Computed values

W2V2CN3 in Cmmm, with the lattice vectors of Ti2V2CN3; r²SCAN; calculated E_g 0.00 eV